Q: What does SevenNet-0+D3(BJ) (machine-learned potential) give for GaIn3O6 [R32]?
A: The E_f is -1.70 eV/atom.

Q: What does r2SCAN meta-GGA give for TaNbWC3 [P3m1]?
A: The E_f is -0.40 eV/atom.

Q: What does DFT (PBEsol) give for AlInGa2O6 [R3]?
A: The E_f is -2.14 eV/atom.

Task: estimate the DFT (PBEsol) result for Al3Ga2InP6 [Cm].
Answer: E_f -0.45 eV/atom

Q: What does r²SCAN+rVV10 give for TaAlPb2O6 [Fm-3m]?
A: The E_f is -2.50 eV/atom.

Q: What does DFT (PBE) give for a two-dimensional structure of In2Sb2SeTe5 (remark: doubtful: it includes the strain energy of another functional's geometry)?
A: The E_f is -0.19 eV/atom.

Task: estimate the PET-MAD-S 1.6+D3(BJ) (machine-learned potential) result for Au3KS2 [C2/m] (remark: doubtful: it relaxed to a cell whose proportions differ from the given one's by over 8%).
Answer: E_f -0.41 eV/atom

Task: estimate the PET-OMat-S (machine-learned potential) result for NiMn2Fe2 [I4mm] (remark: not the ground state).
Answer: E_f 0.05 eV/atom

Task: estimate the DFT-LDA result for γ′-Fe4C [Pm-3m] (FM spin arrangement) (remark: doubtful: it includes the strain energy of another functional's geometry).
Answer: E_f 0.14 eV/atom

Q: What does DFT (PBE) give for Ag3NaI4 [P-43m] (remark: doubtful: it includes the strain energy of another functional's geometry)?
A: The E_f is -0.59 eV/atom.

Q: What does AM05 give for TiNbSi4 [Amm2] (remark: doubtful: it includes the strain energy of another functional's geometry)?
A: The E_f is -0.63 eV/atom.

Task: estimate the r2SCAN meta-GGA result for Na2KBN2 [I4/mmm].
Answer: E_f -0.69 eV/atom